Calculated properties

## interfacial diffusion of Pt along the Ti-terminated Cu(111)–TiN(111) coincidence boundary, 4:3 surface unit cells, twist angle 30°, in-plane strain in TiN of -2.4% and -2.4%
DFT-r2SCAN results
remark: this method missed its lab check; an idealized interface
migration barrier of the pair of substitutional Pt and a vacancy on Cu sites (along [-101]): 0.85 eV
migration barrier of the pair of substitutional Pt and a vacancy on Cu sites (along [1-21]): 0.85 eV